According to DFT-HSE06, Ga on the N site in GaN (charge -1, spin 1/2, about Cs symmetry, nucleus: Ga with 4 N at 1.92 to 1.96 Å, 4.99 Å from the atom with the most spin, mean of 2 alike) has a quadrupole coupling eQVzz/h of ⁶⁹Ga of 5.93 MHz, a field-gradient asymmetry η of 0.33, a net spin on the atom (in its Voronoi cell) of 0.006 electrons, a net s spin on the atom (in its PAW sphere) of 0.002 electrons, a net p spin on the atom (in its PAW sphere) of 0.003 electrons and a net d spin on the atom (in its PAW sphere) of 0.002 electrons.
At the DFT-HSE06 level, a Ga–P defect pair (Ga(Si)–P(Si)) in quartz (SiO₂) (P3₂21, trigonal) (charge -1, spin 1/2, about C1 symmetry, nucleus: Ga with 4 O at 1.79 to 1.83 Å, part of the defect, 3.14 Å from the atom with the most spin) (remark: this charge is never the stable one) shows a quadrupole coupling eQVzz/h of ⁶⁹Ga of 12.2 MHz, a field-gradient asymmetry η of 0.65 and a net spin on the atom (in its Voronoi cell) of 0.000 electrons.
At the PBEsol on HSE06 geometries level, Al on Ga's site next to interstitial O in β-Ga2O3 (C2/m) (charge -1, spin 1/2, on the Ga site with 6 O at a mean 2.00 Å, about C1 symmetry, nucleus: Ga with 6 O at 1.93 to 2.19 Å, 2.49 Å from the atom with the most spin) (remark: this charge is never the stable one) shows a quadrupole coupling eQVzz/h of ⁶⁹Ga of 22.5 MHz and a net spin on the atom (in its Voronoi cell) of -0.004 electrons.
At the DD-PBE0 on HSE06 geometries level, interstitial O in InGaZnO₄ (P2/m, monoclinic) (Ga and Zn ordered in rows, charge -1, spin 1/2, about Cs symmetry, nucleus: Ga with 5 O at 1.90 to 1.94 Å, 1.92 Å from the atom with the most spin) (remark: this charge is never the stable one; the state is in doubt) shows a quadrupole coupling eQVzz/h of ⁶⁹Ga of 15.9 MHz and a net spin on the atom (in its Voronoi cell) of -0.003 electrons.